First-principles data

r2SCAN meta-GGA predicts that polar orthorhombic (Pca21) Hf0.5Zr0.5O2 with uncompensated vacancies on 4.69% of the O sites (stress-free, one quasi-random Hf16Zr16O61 cell) (remark: not checked against measurements) has a calculated E_gap (counting any defect levels) of 1.55 eV.
r2SCAN+rVV10 gives O-deficient, La-doped monoclinic HfO2 (P21/c), 18.8% of cation sites holding La and 4.69% of O sites empty for charge neutrality (cell and ions relaxed to zero stress, single Hf26La6O61 SQS cell) (remark: not checked against measurements) a calculated E_gap (counting any defect levels) of 4.36 eV.
HSE06 on r2SCAN+rVV10 geometries predicts that zinc-doped cubic rocksalt Al0.75Sc0.25N (12.5% of cation sites) with a compensating nitrogen deficiency of 4.17% of the N sites (cell and ions relaxed to zero stress, single Al30Sc12Zn6N46 SQS cell) (remark: this method missed its lab check) has a calculated E_gap (counting any defect levels) of 1.99 eV.
HSE06 on r2SCAN+rVV10 geometries gives a 5-layer stack of WSe2 in AbA CaC BcB CaC AcA stacking (registry given bottom first, anions in caps) (remark: not checked against measurements) a calculated E_gap of 1.64 eV.